Calculated properties

Compound & System & Theory & Remark & Percolation barrier for permeation through the glass, measured from the free gas [eV] & Diffusion energy barrier ΔE_diff (top of the easiest pathway through the glass, with the lowest-energy site as zero) [eV] \\
\hline
low-density non-crystalline SiO2 & one NH3 molecule, at one cell's bottleneck, in a ring of 8 Si and 8 O atoms, centred 2.74 Å from the nearest atom of the undisturbed glass, closest contact H to O 2.21 Å & rev-vdW-DF2 on r²SCAN+rVV10 geometries & not checked against measurements; the glass is a bond-switching model; the top is approximate, as no saddle converged & -0.06 & 0.56 \\
amorphous organosilicate dielectric (SiCOH) averaging 0.67 methyl groups per silicon atom (simulated as Si27C18O45H54) & one CO molecule, at one cell's bottleneck, centred 2.22 Å from the nearest atom of the undisturbed glass, closest contact C to H 2.38 Å & r²SCAN on r²SCAN+rVV10 geometries & not checked against measurements; the glass is a bond-switching model; a lower path may be missing; the top is approximate, as no saddle converged & 0.20 & 0.30 \\